First-principles data

HSE06+BSE predicts that ordered LiMg$_{0.5}$Hg$_{0.5}$F$_3$ (space group R3, rhombohedral) (+3% strain along the [0001] axis, no transverse cell relaxation) has a binding energy of the lowest Q = 0 exciton of 1.488 eV, an energy of the lowest optically active exciton of 3.607 eV and a refractive index at 589 nm including excitonic effects of 1.632.
PBEsol gives NiHfLa (space group P4/nmm, tetragonal) an electron-phonon resistivity at 300 K of 24.8 μΩ cm.
PET-OMAD-S (machine-learned potential) gives BeCu2SnS4 (space group I-42m) a second-order elastic constant C$_{44}$ of 46.12 GPa, a Hill-averaged Poisson ratio of 0.317, an aggregate compressional wave velocity V$_P$ of 5.316 km s⁻¹, a transverse wave speed c$_T$ in a polycrystalline solid of 2.754 km s⁻¹ and a Debye temperature from elastic constants of 350.8 K.
MACE-MPA-0 (machine-learned potential) gives InCuNO (space group Pmc2$_1$, orthorhombic) (remark: without LO-TO splitting) a highest phonon wavenumber at q = 0 (without LO–TO splitting) of 467 1/cm.
r²SCAN predicts that Ba2NiN2 (space group Fmmm) has a computed energy band gap of 0.67 eV.
r²SCAN predicts that HfPd5Zn (space group P4/mmm) has an electron-phonon resistivity at 300 K of 9.9 μΩ cm.
HSE06 predicts that AuPtPd$_2$ (space group P4/mmm, tetragonal) (keeping the Pd$_2$CoAu lattice) (remark: without LO-TO splitting) has a highest phonon wavenumber at q = 0 (without LO–TO splitting) of 216 1/cm.
OFR2 predicts that Zr2AlC (space group R3m) has a near-Fermi-level density of states (DOS, window half-width ≈ 0.2 eV) of 0.341 states/eV per atom and an avg. Fermi velocity v$_F$ of 4.753 10⁵ m/s.
HSE06 gives CoLuPO (space group P4/nmm, tetragonal) (-0.75% (001) biaxial strain) a cell volume per atom of 13.7 A^3/atom.
SevenNet-l3i5 (machine-learned potential) gives Zr$_3$SiC (space group Pm$\bar{3}$m, cubic) a Voigt–Reuss–Hill shear modulus of 52.53 GPa, an E$_{VRH}$ of 140.2 GPa, a second-order elastic constant C$_{11}$ of 294.1 GPa, a second-order elastic constant C$_{12}$ of 64.56 GPa, a second-order elastic constant C$_{44}$ of 29.21 GPa and a Hill-averaged Poisson ratio of 0.334.
r²SCAN predicts that MgAg2GeS4 (space group I-4) (remark: without LO-TO splitting) has a highest phonon wavenumber at q = 0 (without LO–TO splitting) of 375 1/cm.
r²SCAN predicts that anti-CdI2-type dititanium oxide (space group P$\bar{3}$m1, trigonal) (remark: without LO-TO splitting) has a highest phonon wavenumber at q = 0 (without LO–TO splitting) of 498 1/cm.
PBEsol predicts that AgBa$_2$As (space group Fm$\bar{3}$m, cubic) (remark: doubtful) has an ε$_s$ of 50.8.
r2SCAN+rVV10 predicts that Tl2Pb2S3 (space group C2/m) has a cell volume per atom of 27.8 A^3/atom.
PBEsol predicts that ordered PbS$_{0.6}$Se$_{0.4}$ (space group Immm, orthorhombic) has a Debye temperature from elastic constants of 220.2 K.
r²SCAN gives Cr$_2$NbC$_2$N (space group Amm2, orthorhombic) a lowest zone-centre optic mode frequency (negative when imaginary) of 271.6 1/cm.
PBEsol predicts that D03 WTa$_3$ has a cell volume per atom of 17.1 A^3/atom.
r²SCAN gives TaTi2Ru3 (space group P4/mmm) a mass density of 10.82 g/cm3, an average nearest-neighbor distance of 2.672 angstrom, a length of lattice vector a of 3.096 angstrom, a c-axis length of 9.282 angstrom and a mean distance between the tantalum site and the 14 closest atoms of 2.880 angstrom.
MACE-MPA-0 (machine-learned potential) gives Ni$_2$Nb (space group I4/mmm, tetragonal) (remark: without LO-TO splitting) a highest phonon wavenumber at q = 0 (without LO–TO splitting) of 231 1/cm.
PBEsol+DMFT gives Ti$_2$MgO$_4$ spinel (space group Fd$\bar{3}$m, cubic) (under uniaxial strain of -1% in the [001] direction) a largest paramagnetic-state d-shell local moment at long times of 0.401 Bohr magnetons, a largest instantaneous d-shell moment m$_{inst}$ of 1.349 Bohr magnetons and a quasiparticle mass enhancement factor m*/m$_b$ of 1.732.
PET-OMAD-S (machine-learned potential) predicts that Pb6S5Te (space group C2/m) (remark: without LO-TO splitting) has a highest phonon wavenumber at q = 0 (without LO–TO splitting) of 204 1/cm.
optB88-vdW gives ZrTiSe4 (space group P2/m) (-3% uniaxial strain along [010], other dimensions held) a near-Fermi-level density of states (DOS, window half-width ≈ 0.2 eV) of 0.221 states/eV per atom.
PBEsol gives ordered IrSn$_{0.5}$Ge$_{0.5}$Te$_4$ (space group P$\bar{1}$, triclinic) a computed energy band gap of 0.00 eV.
PBEsol predicts that ordered AuScSe$_{0.5}$S$_{1.5}$ (space group Cm, monoclinic) (remark: doubtful) has an average electronic part of the relative permittivity of 8.120 and an orientationally averaged refractive index in the long-wavelength limit of 2.849.